Calculated properties

Q: What does r2SCAN ΔSCF on HSE06 geometries give for a Hf atom (bonded to 5 O at 1.94 to 2.13 Å; 4.3 Å into the amorphous HfO2 from the interface) in a stack of amorphous HfO2 on amorphous Al2O3 (remark: atoms' shifts narrowly missed their lab check; one small model of the interface; the frozen core made Hf's shifts 21% too large in test molecules)?
A: The Hf 4f CLS vs. mean BE inside a-HfO$_2$ is -0.01 eV.

Q: What does PBEsol ΔSCF on HSE06 geometries give for a Hf atom (bonded to 7 O at 1.99 to 2.45 Å; 0.6 Å into the amorphous HfO2 from the interface) in a stack of a-HfO$_2$/a-SiO$_2$ stack (model 2) (remark: atoms' shifts narrowly missed their lab check; one small model of the interface; the frozen core made Hf's shifts 21% too large in test molecules)?
A: The Hf 4f CLS vs. mean BE inside a-HfO$_2$ is 0.42 eV, the Hf 4f binding-energy shift in the initial-state approximation, referenced to the mean line inside the amorphous HfO$_2$ layer is 0.27 eV and the final-state screening component of the Hf 4f XPS shift from the mean line in the bulk-like region of the amorphous HfO$_2$ is 0.15 eV.

Task: estimate the HSE06 ΔSCF on r2SCAN geometries result for sulfur replacing oxygen adjacent to nitrogen replacing oxygen (S$_{\mathrm{O}}$–N$_{\mathrm{O}}$) in baddeleyite-type HfO$_2$ (charge +1, on the O site with 3 Hf at 2.04 to 2.14 Å, atom: Hf with 5 O at 2.06 to 2.22 Å, 1 N at 2.22 Å and 1 S at 2.42 Å, 2.2 Å from the defect) (remark: such values missed their lab check, which had only other elements; the frozen core may make Hf's shifts 10 to 20% too large).
Answer: Hf 4f core-electron binding energy shift (ΔCEBE) relative to the pristine lattice -0.17 eV

Task: estimate the r2SCAN ΔSCF result for aluminum replacing hafnium (Al$_{\mathrm{Hf}}$) in ordered Hf$_{0.5}$Zr$_{0.5}$O$_2$ [Pc] (polar orthorhombic phase, Hf and Zr in alternate (001) planes, charge -1, atom: Hf with 7 O at 2.01 to 2.29 Å, 3.7 Å from the defect) (remark: such values missed their lab check, which had only other elements; the frozen core may make Hf's shifts 10 to 20% too large).
Answer: Hf 4f core-electron binding energy shift (ΔCEBE) relative to the pristine lattice -0.38 eV, initial-state Hf 4f binding-energy shift with respect to the pristine crystal -0.39 eV and final-state term of the Hf 4f CLS (referenced to the defect-free bulk) 0.01 eV